According to ωB97M-V//r2SCAN+rVV10, the reaction Al* + F* + C2H6(g) → Al(C2H5)* + HF(g) at a top Al atom (originally bonded to 3 N and 3 F) on AlN(0001) with 3 F per 4 outermost Al atoms (1.33 nm² surface cell) (remark: not checked against measurements; the polar slab has an unscreened field) has a ΔE_rxn for the ligand-uptake step of 1.79 eV. According to r2SCAN, the vacancy–N complex (V_O–N_O) in rhombohedral perovskite LaAlO3 (energetically preferred configuration in each charge state) (remark: rough, as the host's stress is far from linear; not checked against measurements) has a lowest principal value of the elastic dipole tensor for q = -1, E_F = E_VBM (positive = expansive) of -3.8 eV, a middle eigenvalue of the elastic dipole tensor, charge state -1, E_F at the valence band maximum (positive for lattice expansion) of 4.1 eV and an elastic dipole tensor, max. principal value (q = -1, E_F at VBM, > 0 for expansion) of 5.0 eV. At the HSE06 on r2SCAN geometries level, an O atom (bonded to 2 Ga and 1 Zn; 2.92 Å from the defect) at interstitial H (charge -1; as H on metal; nearest metals Ga at 1.5 Å, Zn at 2.0 Å, Ga at 3.0 Å, Ga at 3.3 Å and Ga at 3.3 Å) in non-crystalline Ga-Zn oxide of metal composition Ga:Zn = 5:1 (remark: such values missed their lab check; a learned potential made the glass; usually not the lowest form at this charge; includes a lasting rearrangement of the glass) shows a C_Q(¹⁷O) of -5.79 MHz. At the RPBE level, TiO2 (P42/mnm) (rutile-type structure, in tension along [001], other stresses relaxed) (remark: not checked against measurements; in r2SCAN an instability sets in before the peak) shows a critical engineering strain ε_c at peak tensile stress of 35 %. According to transition-state theory on r2SCAN+rVV10, a lone Ga ad-atom on Au(111) (remark: this method missed its lab check on barriers; a lower route may have been missed; the prefactor is assumed, and may be tenfold off) has an exchange rate per path with a surface atom at 25 °C of 390000 s⁻¹, an exchange rate per path with a surface atom at 100 °C of 8.5e+06 s⁻¹, an exchange rate per path with a surface atom at 250 °C of 2.8e+08 s⁻¹ and an exchange rate per path with a surface atom at 400 °C of 2e+09 s⁻¹. According to r2SCAN, a Nb-for-Be substitution in wurtzite BeO (P6_3mc) has a nearest-neighbor Nb-O distance (charge state -1) of 2.03 Å, an off-center displacement of Nb (charge state -1) of 0.45 Å, a nearest-neighbor Nb-O distance (charge state -2) of 2.02 Å, an off-center displacement of Nb (charge state -2) of 0.60 Å, a nearest-neighbor Nb-O distance (charge state -3) of 2.03 Å and an off-center displacement of Nb (charge state -3) of 0.62 Å. According to HISS, an interstitial H atom in sphalerite-type CdTe (net spin moment: 1 μB for charge 0, 0 μB for charge -1) (remark: one charge is never the lowest (negative U); one vibration describes it poorly; from an extrapolated curve; such values missed their lab check) has a Huang–Rhys factor for lattice relaxation after the charge-state change 0 → -1, evaluated in charge state -1 of 100. According to DD-r2SCAN, the Sn–N complex (Sn_In–N_O) in bixbyite In2O3 (Ia-3) (energetically preferred configuration in each charge state) (remark: the supercell may bias an open shell's anisotropy; not checked against measurements) has a lower bound over defect orientations of the formation energy change per unit tensile biaxial strain in the (001) plane, charge +1, Fermi level at VBM of -24 meV/%, an upper bound over defect orientations of the formation energy change per unit tensile biaxial strain in the (001) plane, charge +1, Fermi level at VBM of 28 meV/%, a lowest slope of formation energy vs. tensile strain among defect orientations, uniaxial stress along [110], charge +1, Fermi level at the valence band maximum of -14 meV/% and a max ∂E_form/∂ε for [110] uniaxial stress, tension positive, maximum taken over orientations, charge state q = +1, ε_F = VBM of 20 meV/%. According to r2SCAN, an interstitial Ir atom in HfB2 (P6/mmm) (remark: not checked against measurements; may not be converged with the cell's size; it pushes an atom of B off its site) has a dissolution energy of Ir, referenced to bulk Ir of 8.48 eV. At the HSE06 level, a Sb-for-Zr substitution in monoclinic ZrO2 (in the q = +1 charge state) shows a bond-stretching force constant k between Sb and its 6th closest O atom of 2.6 eV/Å² and a bond-stretching force constant k between Sb and its 7th closest O atom of -3.4 eV/Å². According to G0W0@ωB97X-D3(BJ)//ωB97X-D3(BJ), gaseous MgH(NEtMe) (name: (ethylmethylamido)hydridomagnesium) has a binding energy of occupied level 1 counted down from the HOMO, degenerate levels counted once of 7.7 eV. At the binary-encounter-Bethe (BEB) theory on G0W0 levels//ωB97X-D3(BJ) level, gaseous NEt (name: ethylnitrene) (remark: this method missed its lab check) shows a maximum total electron ionization cross section σ_max of 7.50 Å².